formula & system & functional & remark & charge state of lowest formation energy over the whole Si band gap [e] \\
\hline
interstitial Li near the interface of HfO2/SiO2 on Si(001) (model 2) & 2.3 Å into the amorphous SiO2 from interface 3, the second interface of SiO2 with HfO2, bonded to 2 O at charge +1 & HSE06 & one site in one model; shallow levels aren't counted & 1 \\
O interstitial near the Al$_2$O$_3$–Si(001) interface & 1.9 Å from interface 2 into the Si, lower (001) Si face in contact with Al$_2$O$_3$, 2×Si bonds for Q = 0, 2×Si bonds for Q = -2 & r²SCAN & one site in one model; shallow levels aren't counted & 0.00 \\
regular Si-Si bond with added H and Cl near the interface of nitrided SiO2 on Si(001) & distance from interface 1 into the Si: 1.2 Å & HISS & one site in one model; shallow levels aren't counted & 0.00 \\